## Nb$_2$VSe$_6$ (space group P$\bar{1}$)
r2SCAN+rVV10 results
occupation n_4d per Nb atom: 4.0
occupation n_3d per V atom: 3.8
E$_F$-referenced center of mass of the occupied V 3d partial DOS: -1.67 eV
occupation n_4p per Se atom: 4.4
E$_F$-referenced center of mass of the occupied Se 4p partial DOS: -3.11 eV

## Eu$_4$LuSn$_3$S$_{12}$ (space group Pmc2$_1$)
r²SCAN results
occupation n_5s per Sn atom: 1.2
E$_F$-referenced center of mass of the occupied Sn 5s partial DOS: -8.81 eV
occupation n_5p per Sn atom: 1.9
occupation n_3p per S atom: 4.6
E$_F$-referenced center of mass of the occupied S 3p partial DOS: -3.19 eV

## C$_7$H$_{16}$ClNO$_4$ (space group P2$_1$)
r2SCAN+rVV10 results
occupation n_2p per C atom: 2.7
occupied C 2p band center relative to the valence band maximum: -4.97 eV
occupation n_1s per H atom: 0.6
occupied H 1s band center relative to the valence band maximum: -5.30 eV
occupation n_2p per O atom: 4.8
occupied O 2p band center relative to the valence band maximum: -3.47 eV

## BaCaNiF$_7$ (space group P2$_1$/c)
r2SCAN+U results
occupation n_5p per Ba atom: 6.0
occupied Ba 5p band center relative to the valence band maximum: -8.57 eV
occupation n_3d per Ni atom: 7.7
occupied Ni 3d band center relative to the valence band maximum: -4.21 eV
occupation n_2p per F atom: 5.7
occupied F 2p band center relative to the valence band maximum: -1.67 eV

## CuAu$_6$Al (space group Cmmm)
r²SCAN results
occupation n_3d per Cu atom: 9.8
E$_F$-referenced center of mass of the occupied Cu 3d partial DOS: -2.34 eV
occupation n_5d per Au atom: 9.7
E$_F$-referenced center of mass of the occupied Au 5d partial DOS: -4.78 eV
occupation n_3p per Al atom: 2.6
E$_F$-referenced center of mass of the occupied Al 3p partial DOS: -4.45 eV

## MgIr$_4$Zn$_8$ (space group I4/mmm)
r²SCAN results
occupation n_5d per Ir atom: 8.6
E$_F$-referenced center of mass of the occupied Ir 5d partial DOS: -2.75 eV
occupation n_3d per Zn atom: 10
E$_F$-referenced center of mass of the occupied Zn 3d partial DOS: -7.42 eV

## Rb$_4$CuAuAs$_2$ (space group C2/m)
r2SCAN+rVV10 results
occupation n_4p per Rb atom: 6.0
occupied Rb 4p band center relative to the valence band maximum: -12.28 eV
occupation n_3d per Cu atom: 9.8
occupied Cu 3d band center relative to the valence band maximum: -1.94 eV
occupation n_5d per Au atom: 9.7
occupied Au 5d band center relative to the valence band maximum: -3.91 eV

## Ge$_2$As$_2$Se$_5$ (space group P$\bar{3}$m1)
r2SCAN+rVV10 results
occupation n_4s per Ge atom: 1.9
occupied Ge 4s band center relative to the valence band maximum: -7.05 eV
occupation n_4p per Ge atom: 2.0
occupation n_4s per As atom: 1.9
occupied As 4s band center relative to the valence band maximum: -10.67 eV
occupation n_4p per As atom: 2.7

## LaRuPtGe2 (space group P4/nmm)
r²SCAN results
occupation n_5d per La atom: 2.0
E$_F$-referenced center of mass of the occupied La 5d partial DOS: -2.79 eV
occupation n_4f per La atom: 0.2
E$_F$-referenced center of mass of the occupied La 4f partial DOS: -1.74 eV
occupation n_4d per Ru atom: 7.5
E$_F$-referenced center of mass of the occupied Ru 4d partial DOS: -2.04 eV

## InGaRhS$_4$ (space group Imma)
r²SCAN results
occupation n_4d per Rh atom: 7.9
E$_F$-referenced center of mass of the occupied Rh 4d partial DOS: -3.08 eV
occupation n_3p per S atom: 4.5
E$_F$-referenced center of mass of the occupied S 3p partial DOS: -4.39 eV

## Fr$_2$PoSe$_2$ (space group Cmc2$_1$)
r2SCAN+rVV10 results
occupation n_6p per Po atom: 3.8
occupied Po 6p band center relative to the valence band maximum: -2.84 eV
occupation n_4p per Se atom: 4.9
occupied Se 4p band center relative to the valence band maximum: -2.01 eV

## Y$_2$PtIn$_8$ (space group P4/mmm)
r²SCAN results
occupation n_4d per Y atom: 2.4
E$_F$-referenced center of mass of the occupied Y 4d partial DOS: -2.41 eV
occupation n_5d per Pt atom: 9.0
E$_F$-referenced center of mass of the occupied Pt 5d partial DOS: -3.94 eV
occupation n_5s per In atom: 1.1
E$_F$-referenced center of mass of the occupied In 5s partial DOS: -5.82 eV

## C$_{12}$H$_{13}$N$_5$O$_2$S (space group P$\bar{1}$)
r2SCAN+rVV10 results
occupation n_2p per C atom: 2.6
occupied C 2p band center relative to the valence band maximum: -5.00 eV
occupation n_1s per H atom: 0.7
occupied H 1s band center relative to the valence band maximum: -5.91 eV
occupation n_2p per O atom: 4.5
occupied O 2p band center relative to the valence band maximum: -4.45 eV

## Mn$_2$IrGe (space group P4/mmm)
r²SCAN results
occupation n_3d per Mn atom: 5.6
E$_F$-referenced center of mass of the occupied Mn 3d partial DOS: -3.02 eV
occupation n_5d per Ir atom: 8.1
E$_F$-referenced center of mass of the occupied Ir 5d partial DOS: -3.10 eV
occupation n_4s per Ge atom: 1.5
E$_F$-referenced center of mass of the occupied Ge 4s partial DOS: -9.67 eV

## Zn$_2$Ga$_3$Al$_4$ (space group C2/m)
r²SCAN results
occupation n_3d per Zn atom: 9.9
E$_F$-referenced center of mass of the occupied Zn 3d partial DOS: -7.93 eV
occupation n_4s per Ga atom: 1.2
E$_F$-referenced center of mass of the occupied Ga 4s partial DOS: -5.93 eV
occupation n_4p per Ga atom: 2.3
E$_F$-referenced center of mass of the occupied Ga 4p partial DOS: -4.45 eV

## Sr$_8$Ru$_3$N$_8$ (space group C2/m)
r²SCAN results
occupation n_4d per Ru atom: 6.6
E$_F$-referenced center of mass of the occupied Ru 4d partial DOS: -3.81 eV
occupation n_2p per N atom: 4.4
E$_F$-referenced center of mass of the occupied N 2p partial DOS: -3.86 eV

## Cs$_2$ZnFe$_3$F$_{12}$ (space group C2/m)
r2SCAN+U results
occupation n_5p per Cs atom: 6.0
occupied Cs 5p band center relative to the valence band maximum: -8.25 eV
occupation n_3d per Zn atom: 10
occupied Zn 3d band center relative to the valence band maximum: -5.36 eV
occupation n_3d per Fe atom: 5.7
occupied Fe 3d band center relative to the valence band maximum: -6.47 eV

## MnNiPt6 (space group P4/mmm)
r²SCAN results
occupation n_3d per Mn atom: 5.5
E$_F$-referenced center of mass of the occupied Mn 3d partial DOS: -2.89 eV
occupation n_3d per Ni atom: 8.7
E$_F$-referenced center of mass of the occupied Ni 3d partial DOS: -1.99 eV
occupation n_5d per Pt atom: 9.0
E$_F$-referenced center of mass of the occupied Pt 5d partial DOS: -3.55 eV

## Ba$_3$V$_2$O$_3$S$_4$ (space group P6$_3$)
r²SCAN results
occupation n_3p per S atom: 5.0
occupied S 3p band center relative to the valence band maximum: -2.71 eV

## SnAs2 (space group Pbam)
r2SCAN+rVV10 results
occupation n_5s per Sn atom: 1.4
occupied Sn 5s band center relative to the valence band maximum: -7.67 eV
occupation n_5p per Sn atom: 2.3
occupation n_4s per As atom: 1.7
occupied As 4s band center relative to the valence band maximum: -10.39 eV
occupation n_4p per As atom: 3.4

## C$_8$H$_{16}$Ag$_2$N$_8$Pt (space group P$\bar{1}$)
r2SCAN+rVV10 results
occupation n_4d per Ag atom: 9.7
occupied Ag 4d band center relative to the valence band maximum: -3.56 eV
occupation n_5d per Pt atom: 8.5
occupied Pt 5d band center relative to the valence band maximum: -2.45 eV
occupation n_2p per C atom: 2.7
occupied C 2p band center relative to the valence band maximum: -5.34 eV

## RbCo$_2$PdBr$_8$ (space group P$\bar{1}$)
r2SCAN+U+rVV10 results
occupation n_4p per Br atom: 5.4
occupied Br 4p band center relative to the valence band maximum: -2.33 eV

## Pd4Cu3Te (space group Fmmm)
r²SCAN results
occupation n_4d per Pd atom: 9.4
E$_F$-referenced center of mass of the occupied Pd 4d partial DOS: -3.11 eV
occupation n_3d per Cu atom: 9.8
E$_F$-referenced center of mass of the occupied Cu 3d partial DOS: -2.35 eV
occupation n_5s per Te atom: 1.7
E$_F$-referenced center of mass of the occupied Te 5s partial DOS: -12.86 eV

## C16H14Cl3N3O (space group P-1)
r2SCAN+rVV10 results
occupation n_2p per N atom: 3.3
occupied N 2p band center relative to the valence band maximum: -5.69 eV
occupation n_3p per Cl atom: 5.3
occupied Cl 3p band center relative to the valence band maximum: -2.65 eV